Computed values

[DFT-PBEsol] GeSiCSn (space group P3m1), (11-20) surface, 3.7 Å film: ionization energy = 4.84 eV
[DFT-r2SCAN] AlCaLaO₄ (space group I4mm, tetragonal), (100) face, 9.3 Å thick film: nearest-neighbor distance averaged over all atoms = 2.020 Å, separation of the film's two opposite outermost atomic planes = 7.720 Å, shortest nearest-neighbor distance = 1.789 Å
[DFT-PBE] Li₄SSe (space group R3̄m, rhombohedral), (112̄0) face, 4.2 Å thick film: CBM depth below vacuum = 1.93 eV
[PBE+D3(BJ)] BiSb3SeTe5 (space group Cm), neutral Sb vacancy (site 2 of 3), 30-atom cell, from the pure elements: energy of formation = 2.05 eV
[DFT-PBE] SeTe₃Zn₄ (space group P4̄3m, cubic): calculated electronic band gap = 0.93 eV
[MACE-MPA-0 (machine-learned potential)] MoSi₄W (space group C2/m, monoclinic) (remark: without LO-TO splitting): highest Γ-point phonon frequency = 400 cm⁻¹
[DFT-PBEsol] As₂K₄Zn (space group R3̄m, rhombohedral): E_form = -0.46 eV per atom
[r2SCAN+D3(BJ)-ATM] O₂Ti (space group P6₂22, hexagonal): calculated electronic band gap = 3.90 eV; vs expt.: O2Ti (phase not stated): band gap 3.2 eV (bulk)